1. TaNb2In in No. 123: r2SCAN meta-GGA lightness in the CIE L*a*b* color space 82, CIE a* -1, CIE 1976 b* coordinate 9, chroma in the CIE L*a*b* colour space 9
2. Hf6MoIn5 in No. 65: r2SCAN meta-GGA lightness in the CIE L*a*b* color space 77, CIE a* 0.00, CIE 1976 b* coordinate 0.00, chroma in the CIE L*a*b* colour space 0.00
3. YAg8In3 in No. 156: r2SCAN meta-GGA lightness in the CIE L*a*b* color space 90, CIE a* -1, CIE 1976 b* coordinate 3, chroma in the CIE L*a*b* colour space 3
4. Ba2Pd6AuSi in C2/m: r2SCAN meta-GGA lightness in the CIE L*a*b* color space 77, CIE a* 1, CIE 1976 b* coordinate 0.00, chroma in the CIE L*a*b* colour space 1
5. EuIr2Ge2 in No. 139: r2SCAN meta-GGA lightness in the CIE L*a*b* color space 71, CIE a* 2, CIE 1976 b* coordinate 5, chroma in the CIE L*a*b* colour space 5
6. Pt2GaGe in No. 59: r2SCAN meta-GGA lightness in the CIE L*a*b* color space 79, CIE a* 1, CIE 1976 b* coordinate 4, chroma in the CIE L*a*b* colour space 4
7. Ni2IrCu2Zn2 in No. 12: r2SCAN meta-GGA lightness in the CIE L*a*b* color space 83, CIE a* 1, CIE 1976 b* coordinate 2, chroma in the CIE L*a*b* colour space 2
8. MgIn4Bi2 in No. 65: r2SCAN+rVV10 lightness in the CIE L*a*b* color space 88, CIE a* 0.00, CIE 1976 b* coordinate 5, chroma in the CIE L*a*b* colour space 5
9. Ti4AuIn in No. 65: r2SCAN meta-GGA lightness in the CIE L*a*b* color space 81, CIE a* -1, CIE 1976 b* coordinate 6, chroma in the CIE L*a*b* colour space 6
10. Y3Pt4In2 in No. 12: r2SCAN meta-GGA lightness in the CIE L*a*b* color space 75, CIE a* 5, CIE 1976 b* coordinate 5, chroma in the CIE L*a*b* colour space 7
11. Cr2CAs in No. 194: r2SCAN meta-GGA lightness in the CIE L*a*b* color space 77, CIE a* 0.00, CIE 1976 b* coordinate 7, chroma in the CIE L*a*b* colour space 7
12. La6YIn2 in No. 12: r2SCAN meta-GGA lightness in the CIE L*a*b* color space 86, CIE a* -1, CIE 1976 b* coordinate 1, chroma in the CIE L*a*b* colour space 1
13. MgWRu2 in No. 225: r2SCAN meta-GGA lightness in the CIE L*a*b* color space 81, CIE a* 0.00, CIE 1976 b* coordinate -4, chroma in the CIE L*a*b* colour space 4
14. La3Pd2Zn9 in Immm: r2SCAN meta-GGA lightness in the CIE L*a*b* color space 82, CIE a* 0.00, CIE 1976 b* coordinate 1, chroma in the CIE L*a*b* colour space 1
15. InGa2Sn in No. 63: r2SCAN meta-GGA lightness in the CIE L*a*b* color space 94, CIE a* 0.00, CIE 1976 b* coordinate 0.00, chroma in the CIE L*a*b* colour space 1
16. Hf4N3S in No. 194: r2SCAN meta-GGA lightness in the CIE L*a*b* color space 88, CIE a* -3, CIE 1976 b* coordinate -1, chroma in the CIE L*a*b* colour space 3
17. Ca2AuGa7 in No. 99: r2SCAN meta-GGA lightness in the CIE L*a*b* color space 82, CIE a* 2, CIE 1976 b* coordinate -1, chroma in the CIE L*a*b* colour space 2
18. BaLaAuSi3 in No. 69: r2SCAN meta-GGA lightness in the CIE L*a*b* color space 74, CIE a* -2, CIE 1976 b* coordinate 4, chroma in the CIE L*a*b* colour space 4
19. BaMo6S8 in R-3: r2SCAN meta-GGA lightness in the CIE L*a*b* color space 71, CIE a* -5, CIE 1976 b* coordinate 2, chroma in the CIE L*a*b* colour space 5
20. CoPtGe2 in No. 11: r2SCAN meta-GGA lightness in the CIE L*a*b* color space 77, CIE a* 0.00, CIE 1976 b* coordinate 5, chroma in the CIE L*a*b* colour space 5
21. Ga3Ge in I4/mmm: r2SCAN meta-GGA lightness in the CIE L*a*b* color space 95, CIE a* -1, CIE 1976 b* coordinate -1, chroma in the CIE L*a*b* colour space 1
22. Sr2Ag3Zn in No. 69: r2SCAN meta-GGA lightness in the CIE L*a*b* color space 85, CIE a* -4, CIE 1976 b* coordinate -1, chroma in the CIE L*a*b* colour space 5
23. Ca2Zr2BiSb in P4mm: r2SCAN+rVV10 lightness in the CIE L*a*b* color space 66, CIE a* 0.00, CIE 1976 b* coordinate -5, chroma in the CIE L*a*b* colour space 5
24. praseodymium diphosphide in No. 14: r2SCAN meta-GGA lightness in the CIE L*a*b* color space 70, CIE a* 2, CIE 1976 b* coordinate -1, chroma in the CIE L*a*b* colour space 3
25. Au2HfAl in Fm-3m: r2SCAN meta-GGA lightness in the CIE L*a*b* color space 81, CIE a* -1, CIE 1976 b* coordinate 11, chroma in the CIE L*a*b* colour space 11
26. Sc4Se3S in No. 65: r2SCAN meta-GGA lightness in the CIE L*a*b* color space 75, CIE a* -3, CIE 1976 b* coordinate 54, chroma in the CIE L*a*b* colour space 54
27. Er5Si3C in P63/mcm: r2SCAN meta-GGA lightness in the CIE L*a*b* color space 73, CIE a* -6, CIE 1976 b* coordinate 0.00, chroma in the CIE L*a*b* colour space 6
28. Y3NiRh2In3 in No. 189: r2SCAN meta-GGA lightness in the CIE L*a*b* color space 78, CIE a* -6, CIE 1976 b* coordinate 2, chroma in the CIE L*a*b* colour space 6
29. Sc2MgGa9 in No. 123: r2SCAN meta-GGA lightness in the CIE L*a*b* color space 90, CIE a* -1, CIE 1976 b* coordinate 0.00, chroma in the CIE L*a*b* colour space 1
30. CrFe4Pt in No. 216: r2SCAN meta-GGA lightness in the CIE L*a*b* color space 79, CIE a* 3, CIE 1976 b* coordinate -2, chroma in the CIE L*a*b* colour space 3
31. Sr2Mg3Au6 in No. 167: r2SCAN meta-GGA lightness in the CIE L*a*b* color space 85, CIE a* -1, CIE 1976 b* coordinate 1, chroma in the CIE L*a*b* colour space 1
32. ScMgRu4Ga2 in No. 123: r2SCAN meta-GGA lightness in the CIE L*a*b* color space 68, CIE a* 5, CIE 1976 b* coordinate -4, chroma in the CIE L*a*b* colour space 6